DFT results

TaMo (space group P4mm, no. 99), (110) face, 4.5 Å thick layer
functional: GGA-PBEsol
work function φ: 4.59 eV

Co₃Al₄ (space group R3m, no. 160), (112̄0) face, 5.4 Å thick layer
functional: r2SCAN meta-GGA
remark: doubtful
surface energy γ: 1.52 J/m^2

Sr3PtSn3 (space group P-1), Ge substituting for Sn (next to 1 Pt and 1 Sn), 1 in 12
functional: HSE06 hybrid DFT
substitutional energy: 0.22 eV

CsHgBrI₂ (space group P2₁/m, no. 11), (010) face, 10.1 Å thick layer
functional: r2SCAN meta-GGA
mean nearest-neighbor separation: 2.866 angstrom
geometric slab thickness excluding atomic radii: 7.237 angstrom
shortest nearest-neighbor distance: 2.594 angstrom

Ru₄IrCo₉ (space group P3m1, no. 156), Mn dopant on a Co site (MnCo) (site 2 of 9), 11.1% Mn-doped
functional: GGA-PBEsol
cell length a: 2.589 angstrom
lattice constant c: 28.01 angstrom
⟨d⟩ from the doped site to its 12 NNs: 2.490 angstrom
atomic volume change ΔΩ/Ω0: -0.525 %

Ag₃Sn, (0001)-cut slab, thickness ≈ 7 Å, Bi substituted for the outermost Sn
functional: PBEsol+D3
remark: doubtful
work function φ: 4.37 eV

B2 IrAl (space group Pm-3m)
functional: GGA-PBEsol
D(E) averaged from about 0.4 eV below to about 0.4 eV above EF: 0.371 states/eV per atom

Mg₃Cd₃Zn₂S₈ (space group P4̄, no. 81), neutral Zn vacancy (VZn) (site 1 of 2), 32 atoms per supercell
functional: r2SCAN meta-GGA
remark: doubtful: the cell, or its vacuum, may be too small for this result
calculated widest band gap in the vicinity of the Fermi level: 2.253 eV
calculated energy gap between occupied and unoccupied states: 0.000 eV

Ni₆SbTe₂ (space group I4mm, no. 107)
functional: r2SCAN meta-GGA
cell length a: 3.794 angstrom
lattice constant c: 18.95 angstrom

CaSb₂F₁₂ (space group C2, no. 5), 2D sheet, layer count 2
functional: r²SCAN+D4
E_vac − E_VBM: 11.24 eV

cubic ZrC, Br dopant on a C site (BrC), 1 out of 16
functional: r²SCAN+SOC
D(E) averaged from about 0.4 eV below to about 0.4 eV above EF: 0.211 states/eV per atom

CuZn₃Ga (space group Cmcm, no. 63), (100) face, 6.4 Å thick layer
functional: HSE06 hybrid DFT
work function φ: 4.54 eV

Y₂Pt₃Cu (space group P6₃/mmc, no. 194), Zr dopant on an Y site (ZrY), 1 out of 12
functional: r2SCAN meta-GGA
substitutional energy: 0.89 eV

YAu₂Ga₂ (space group P4/nmm, no. 129), (100) face, 8.5 Å thick layer
functional: GGA-PBEsol
remark: doubtful: the cells may differ in a second way, such as a distortion that only some of them made, so their differences needn't come from the stated change
surface energy γ: 1.15 J/m^2

MnCu₂Al Heusler alloy (space group Fm3̄m, no. 225), Si dopant on an Al site (SiAl), 25% Si-doped
functional: HSE12s
cell spin magnetic moment: 17.7 Bohr magnetons
maximum site-projected spin moment: 4.494 Bohr magnetons

γ-InSe (space group R3m), Au substituting for In (site 2 of 2), 1 in 14
functional: DSH
calculated energy gap between occupied and unoccupied states: 1.036 eV

W₅Mo₃ (space group P4/mmm, no. 123), (110) face, 11.1 Å thick layer
functional: r²SCAN+SOC
remark: doubtful
D(E) averaged from about 0.2 eV below to about 0.2 eV above EF: 0.686 states/eV per atom

MgCd2Zn2S5 (space group Imm2)
functional: GGA-PBEsol
harmonic average of the effective mass of holes over crystal directions: 0.452 m0
G_VRH: 22.55 GPa
aggregate Young's modulus Y (VRH): 60.80 GPa
Voigt-Reuss-Hill Poisson ratio ν_VRH: 0.348
longitudinal sound velocity vl (polycrystalline): 4.868 km/s

ScHOSe (space group P2₁/m, no. 11)
functional: r2SCAN meta-GGA
harmonic average of the effective mass of holes over crystal directions: 0.667 m0

tetragonal YC₂, P dopant on a C site (PC), 1 out of 16
functional: GGA-PBEsol
D(E) averaged from about 0.4 eV below to about 0.4 eV above EF: 0.255 states/eV per atom

CaNb₂Ru₃ (space group P4/mmm, no. 123), Ir dopant on a Ru site (IrRu) (14-fold site), 1 out of 12
functional: r2SCAN meta-GGA
cell length a: 3.192 angstrom
lattice constant c: 10.20 angstrom
⟨d⟩ from the doped site to its 14 NNs: 2.938 angstrom
atomic volume change ΔΩ/Ω0: 0.530 %

TaCo₂In (space group Fm3̄m, no. 225), Sn dopant on an In site (SnIn), 25% Sn-doped
functional: DFT-LDA
D(E) averaged from about 0.4 eV below to about 0.4 eV above EF: 0.805 states/eV per atom
spin polarisation in the vicinity of the Fermi level: -23.40 %
cell spin magnetic moment: 6.655 Bohr magnetons
maximum site-projected spin moment: 0.827 Bohr magnetons

Mg₂WRh₃ (space group P4/mmm, no. 123), neutral Mg vacancy (VMg), 24-atom supercell, referenced to the pure elements
functional: r2SCAN meta-GGA
formation energy E_f: 2.76 eV

Ag₃CuAl₂, (110)-cut slab, thickness ≈ 9 Å, indices referred to the ordered cell
functional: GGA-PBEsol
cell length a: 4.244 angstrom
cell length b: 10.14 angstrom
mean nearest-neighbor separation: 2.614 angstrom
geometric thickness (center to center of the outermost atoms): 6.646 angstrom